Simulation summary

Task: estimate the HSE06 result for a calcium-for-zirconium substitution neighboring an oxygen vacancy in monoclinic zirconium dioxide [P21/c] (charge -1, spin 1/2, on the O site with 3 Zr at a mean 2.09 Å, about C1 symmetry, nucleus: Zr with 6 O at 2.05 to 2.27 Å, 3.48 Å from the atom with the most spin) (remark: hardly checked against measurements for such a metal; much of the isotropic part may be the PAW potential's error; the isotropic part is numerically unsure by about 3 MHz; the orbital term is left out, and may be large; the isotropic part lacks core polarization).
Answer: principal ⁹¹Zr hyperfine value (smallest in size) -32.8 MHz, principal ⁹¹Zr hyperfine value (middle in size) -40.3 MHz and principal ⁹¹Zr hyperfine value (largest in size) -73.0 MHz

Q: What does optB88-vdW//rev-vdW-DF2 give for CH3C(CH2)CH2 adsorbed on Al-terminated NiAl(100) (remark: the same calculation in rev-vdW-DF2 missed its lab check)?
A: The formation energy (against CH4(g) and H2(g)) is 1.72 eV.

Task: estimate the PBEsol result for Pd replacing Ta at a ⟨100⟩ dislocation of edge character in tantalum (Ta) [Im-3m] (Burgers vector ⟨100⟩, line along ⟨011⟩, glide plane (011), one defect per 9.3 Å of line).
Answer: distance from Pd to its nearest atom (in the bulk) 2.84 Å and Löwdin charge of Pd (in the bulk) 0.38 e

Task: estimate the HSE06 result for a boron-for-magnesium substitution neighboring a lithium-for-magnesium substitution in magnesium oxide (MgO) [Fm-3m] (in its lowest form at each charge) (remark: the supercell may bias an open shell's anisotropy; a charge isn't stable at this strain; not checked against measurements).
Answer: transition level above the valence band top at +2% biaxial strain in the (001) plane in the most favourable orientation (0/-1) 6.323 eV

Task: estimate the r²SCAN result for an O atom (of a hydroxyl; neighbours Zn at 1.95 Å (which has 4 O), Zn at 2.03 Å (5 O), In at 2.40 Å (5 O); H at 0.970 Å; 0.97 Å from the defect) at interstitial H (charge -1; as a hydroxyl; nearest metals Zn at 2.5 Å, Zn at 2.5 Å, In at 2.7 Å, Ga at 2.7 Å and Zn at 3.2 Å) in In-Ga-Zn oxide (amorphous, 2:1:3 metal atomic ratio) (remark: not checked against measurements; a learned potential made the glass; it may ionize in a larger cell; metals trap two of the electrons, and in HSE06 such forms are almost never as stable as charge +1; without the cell's charged background, about 0.2 eV higher per unit of positive charge; with the core hole its sign may differ).
Answer: initial-state O 1s binding-energy shift (relative to its element's mean in the defect-free film) 1.21 eV and initial-state O 1s binding-energy shift (relative to the same atom without the defect) 1.54 eV

Q: What does rev-vdW-DF2 give for an ordered monolayer of the alkyne C12H5F17 (R-C≡CH → RCC* + ½ H2, R = 1H,1H,2H,2H-perfluorodecyl) on adsorbate-free Pt(111) surface (2.5 molecules per nm², 1 per cell) (remark: this kind of calculation missed its lab check; such tilts were far too large)?
A: The tilt of the tails from the surface normal is 54 degrees.

Task: estimate the PBE0-D3(BJ) on r2SCAN+rVV10 geometries result for one He atom in TiSi2O6 in non-crystalline form (at one cell's bottleneck, in a ring of 3 Ti, 3 Si and 6 O atoms, centred 2.26 Å from the nearest atom of the undisturbed glass, closest contact He to O 2.40 Å) (remark: not checked against measurements; a learned potential made the glass).
Answer: barrier to permeation (highest point of the easiest path through the glass, relative to the free gas) 0.26 eV

Q: What does r2SCAN ΔSCF on r2SCAN+rVV10 geometries give for a C atom (in a molecule with no bond to the surface; bonded to 2 N) of intact adsorbed 1,3-dimethylimidazol-2-ylidene on Si(100)-2×1 surface saturated with H–Si–Si–OH dimers, all oriented the same way within a row (coverage 0.85 per nm²) (remark: the surface is metastable, as it has a lower form; at best metastable, as a reacted form is lower; less sure, as electrons probably drifted into a level that the hole pulls down)?
A: The core-level C 1s binding energy (from the vacuum level of the adsorbate-free surface, calibrated to one measured line) is 290.43 eV.

Task: estimate the HSE06 result for O-vacancy defect in an a-In-Al-O film composition of In:Al = 2:1 (atomic) (mean over 3 sites with 3 In around the O site) (remark: a learned potential made the glass; not checked against measurements).
Answer: lowest single-hop barrier (charge +2, the vacancy moves) 0.59 eV

Task: estimate the rev-vdW-DF2 on r2SCAN+rVV10 geometries result for the reaction Si-CH3 + HBr → Si-Br + CH4 of one molecule with one Si-CH3 bond in carbon-doped oxide (SiCOH) with one CH3 per Si (amorphous Si22C22O33H66 model) (at one 1.84 Å bond picked as typical, with the attacked Si bonded to O at 1.62, O at 1.63, O at 1.63 and C at 1.84 Å, and the leaving C to 3 H and 1 Si at angles of 111°, 111° and 111° to the bond) (remark: not checked against measurements; the glass is a bond-switching model).
Answer: energy of the molecule beside the bond before it reacts (relative to the free gas and the empty glass) -0.11 eV

Task: estimate the RPBE result for Mg substituting for Al at the Σ3 (111)[1-10] symmetric tilt grain boundary in CsCl-type RuAl (one solute atom per 0.62 nm²) (remark: not checked against measurements; the fracture surfaces are metastable).
Answer: Rice-Wang change in the work of separation per solute atom (negative if embrittling) (solute at its most stable site on either fracture surface) -0.41 eV

Q: What does HSE06 give for a barium-for-hafnium substitution neighboring a hydrogen interstitial defect in monoclinic hafnia [P21/c] (net spin 1 μB at charge 0 and 0 μB at charge -1, in a metastable form at charge -1) (remark: one charge is never the lowest (negative U); such energies were too low in their lab check)?
A: The vertical emission energy if radiative (electron capture at charge 0) is 2.72 eV and the vertical photoionization energy (electron release from charge -1) is 5.55 eV.

Task: estimate the binary-encounter-Bethe (BEB) theory on G0W0 levels//ωB97X-D3(BJ) result for gaseous SbO (name: antimony monoxide) (remark: not checked against measurements).
Answer: total electron-impact ionization cross section at 50 eV 6.22 Å², total electron-impact ionization cross section at 70 eV 6.38 Å², total electron-impact ionization cross section at 100 eV 6.08 Å², total electron-impact ionization cross section at 200 eV 4.71 Å², total electron-impact ionization cross section at 500 eV 2.72 Å² and total electron-impact ionization cross section at 1000 eV 1.64 Å²

Task: estimate the r²SCAN result for F-43m InP containing 6.1×10²⁰ cm⁻³ of Cl_P defects (3.12% of P sites) (periodic array of neutral dopants, at the undoped r2SCAN+rVV10 lattice, site symmetry m, no spin-orbit coupling) (remark: not checked against measurements; the host is distorted throughout the cell; other states lie between the host-like edges).
Answer: theoretical change in the band gap on doping (between the host-like band edges) 0.138 eV

Q: What does r²SCAN give for an In atom (bonded to 6 O; 3.98 Å from the defect) at an O vacancy holding one H (charge +1; as H on metal; the missing O was bonded to 3 In; nearest metals In at 2.0 Å, In at 2.3 Å, In at 3.4 Å, In at 3.6 Å and In at 3.8 Å) in amorphous In-Zn oxide (In:Zn = 2:1) (remark: not checked against measurements; a learned potential made the glass; without the cell's charged background, about 0.2 eV higher per unit of positive charge; with the core hole its sign may differ)?
A: The initial-state In 1s binding-energy shift (relative to its element's mean in the defect-free film) is -0.09 eV and the initial-state In 1s binding-energy shift (relative to the same atom without the defect) is 0.07 eV.

Task: estimate the r2SCAN+rVV10 result for a CuInP2S6-type monolayer of CuInP2Se6 (at -2% biaxial strain, uniform polarization reversal at fixed lattice, at the transition state) (remark: not checked against measurements).
Answer: shortest In-Se distance (In with 6 neighbors) 2.72 Å, longest In-Se distance (In with 6 neighbors) 2.81 Å, shortest Cu-Se distance (Cu with 6 neighbors) 2.51 Å and longest Cu-Se distance (Cu with 6 neighbors) 3.03 Å

Q: What does RPBE//r2SCAN+rVV10 give for the ligand transfer O* + WOF4 → O-WOF3* + F*, which hands F to a top Zn atom (originally bonded to 3 O) on bare wurtzite ZnO(10-10) (1.34 nm² cell) (remark: not checked against measurements; a higher saddle may lie on the way)?
A: The activation barrier (from the adsorbed state) is 0.48 eV, the transition-state energy (relative to the separated reactants) is -0.58 eV and the reverse barrier is 0.25 eV.

Task: estimate the r²SCAN result for a freestanding [2-1-10]-oriented nanowire, 1.18 nm in diameter, of niobium disilicide (NbSi2) [P6222] (36 atoms per repeat, as Nb12Si24, 300 K, current along the wire) (remark: not checked against measurements; partly reconstructed from the ideal cut; magnetic here, unlike the bulk, perhaps spuriously; functionals differ widely on its moments; its moments gain little, and may vanish with more k-points).
Answer: ballistic conductance (Fermi level shifted by -0.2 eV) 1.99 G₀, ballistic conductance (Fermi level shifted by -0.1 eV) 1.90 G₀, ballistic conductance (Fermi level shifted by +0.1 eV) 2.72 G₀ and ballistic conductance (Fermi level shifted by +0.2 eV) 2.10 G₀

Q: What does DD-PBE0 on HSE06 geometries give for a boron-for-gallium substitution neighboring a beryllium interstitial defect in wurtzite gallium nitride (charge +1, spin 1/2, about Cs symmetry, nucleus: Ga with 4 N at 1.93 to 1.95 Å, 4.81 Å from the atom with the most spin, mean of 2 alike) (remark: this charge is never the stable one)?
A: The quadrupole coupling eQVzz/h of ⁶⁹Ga is 2.78 MHz and the net spin on the atom (in its Voronoi cell) is 0.005 electrons.

Q: What does rev-vdW-DF2 give for the reaction Al(C2H5)Cl* → AlCl* + C2H5* on Al-terminated D0₂₃-ZrAl3(110) (remark: this method puts whole depositions too far uphill)?
A: The reaction energy (each species adsorbed separately) is 0.40 eV.

Task: estimate the r²SCAN result for N on O's site next to a vacancy of Sc in cubic Sc2O3 [Ia-3] (charge +4, C1 symmetry, local vibrational mode: the highest of 5 found about its light atoms) (remark: its lab check passed, but had no case like this).
Answer: isotope shift of the harmonic wavenumber (¹⁵N in place of ¹⁴N at the defect's N) -35.6 cm-1 and isotope shift of the harmonic wavenumber (¹⁸O in place of ¹⁶O at an O 1.23 Å from the defect's N) -15.6 cm-1

Q: What does a mean-field microkinetic model on RPBE//rev-vdW-DF2 (worse than guessing on published processes) give for thermal ALD of W on W(110) from W(C6H6)2, then HCOOH (doses: 10 Pa for 2 s then 100 Pa for 10 s, with 5 s purges) (remark: this model missed its lab check; the model has no sink for the precursor's carbon, so any that stays limits growth; saturation is unsure, as dense layers rebuild the surface; no growth of W, with solid W17O47 favoured; that may be false, as this functional puts deposition too far uphill)?
A: The net W growth per cycle (100 °C) is 0.00 atoms/nm², the net W growth per cycle (200 °C) is 0.00 atoms/nm² and the net W growth per cycle (300 °C) is 0.00 atoms/nm².

Task: estimate the r2SCAN+rVV10 result for the band of the symmetric C-H stretch of CH3 bonded to Si (5 modes per cell) at the reacting site after the step O-H* + SiMe3(NMe2) → O-SiMe3* + HNMe2 on α-cristobalite SiO2(101) with 2.4 OSiMe3 and 2.4 OH per nm² (1.6 nm² cell) (remark: not checked against measurements; one of several forms of this termination; the product may have lower forms).
Answer: infrared intensity (per cell, field normal to the surface) 7.1 km/mol

Q: What does r2SCAN on r2SCAN+rVV10 geometries give for a C atom (in C9H17N2Zr; bonded to H, 2 C and Zr; one of 5 alike) of the adsorbed product of the step Si-H* + ZrCp(NMe2)3 → Si-Zr(C5H5)(NMe2)2* + HNMe2 on H-terminated Si0.5Ge0.5(100)-(2×1) (one H per dimer atom) (coverage 0.82 per nm²) (remark: one random arrangement of the alloy; the product may have lower forms)?
A: The Bader charge of C (ground state) is -0.23 e, the Bader charge of C (with the core hole, counting its charge) is -1.29 e, the adsorbate's gain of Bader electrons with the core hole (which overstates the charge transfer) is 0.19 and the range of the initial-state C 1s shifts over the like atoms (highest less lowest) is 0.14 eV.

Q: What does PBEsol on HSE06 geometries give for a magnesium-for-hafnium substitution neighboring an yttrium-for-hafnium substitution in HZO (HfZrO4) [Pc] (polar orthorhombic phase, Hf and Zr in alternate (001) planes, charge 0, spin 1/2, about C1 symmetry, nucleus: Zr with 7 O at 2.05 to 2.27 Å, 2.09 Å from the atom with the most spin) (remark: a lower, rearranged state exists; the isotropic part lacks core polarization)?
A: The axial ⁹¹Zr hyperfine coupling b (A∥ = a + 2b) is 0.38 MHz.

Task: estimate the rev-vdW-DF2 result for Ru(CH2CHCHCH2)(CO)3* dissociation into Ru(CO)3* and CH2CHCHCH2* on Ru(0001) with 7.5 preadsorbed CO per nm² (1.59 nm² cell) (remark: the saddle has no imaginary mode on a rigid slab).
Answer: Ru-C distance in the transition state (breaking bond) 2.52 Å, net Bader charge on the adsorbate in the transition state -0.77 e and zero-point correction to the forward barrier -0.10 eV

Q: What does HSE06 on r2SCAN+rVV10 geometries give for P21/c ZrO2 co-doped with 6.25% Sc on the cation sublattice and 3.12% Cl on the anion sublattice (stress-free, one quasi-random Zr30Sc2O62Cl2 cell) (remark: not checked against measurements)?
A: The energy relative to the polar Pca21 phase is -62.5 meV per formula unit.

Q: What does optB88-vdW//rev-vdW-DF2 give for WO2F2_ad on the Si termination of tetragonal WSi2(112) already bearing O adatoms at an areal density of 4.8 nm⁻² (1.24 nm² cell) (remark: the same calculation in rev-vdW-DF2 missed its lab check on clean surfaces; the surface itself rearranges)?
A: The adsorption energy (negative if bound) is -3.42 eV and the change in adsorption energy from the clean surface (positive if weaker) is -0.36 eV.

Q: What does PBEsol ΔSCF on r2SCAN+rVV10 geometries give for a surface Al atom (bonded to 4 O; 3.0 Å below the adsorbate-free surface's top heavy atom) beside reacted Mo(NtBu)2(NMe2)2 (turned into C12H31MoN4 (with H from the slab, on O)) on a-Al2O3 (7.2 OH/nm²) (coverage 0.45 per nm²) (remark: its lab check passed, but had no case like this; one small patch, and a learned potential made the glass; the surface is metastable, as it has a lower form; its calibration, in a metal, may not carry over; other products may be lower)?
A: The core-level Al 2p3/2 binding energy (from the vacuum level of the adsorbate-free surface, calibrated to one measured line) is 79.12 eV.

Task: estimate the r2SCAN+rVV10 result for a 6-atom magnesium nucleus on the clean GaAs(110) surface (unreacted with the surface) (remark: this method missed its lab check; the flat form isn't level).
Answer: energy of the heaped or upright form less the flat-lying form 0.67 eV

Task: estimate the r²SCAN result for an additional W atom in porous low-k organosilicate (SiCOH) containing two CH3 groups for every three Si (mean over cells' lowest sites) (remark: not checked against measurements; the glass is a bond-switching model).
Answer: transition level above valence band (+2/+1) 1.29 eV and transition level above valence band (+1/0) 2.59 eV

Task: estimate the ωB97M-V/SMD//B3LYP-D4 with no outer waters result for the [Hf(C2H2O3)(OH)4]²⁻ anion in water (distorted octahedral, singlet, ligand bound by 1 alcohol O and 1 carboxyl O; ligand, in any protonation state: glycolate).
Answer: HOMO energy -9.320 eV, LUMO energy (may be a diffuse state) 0.910 eV, continuum solvation energy -847.7 kJ/mol and dipole moment (about the center of mass) 5.87 D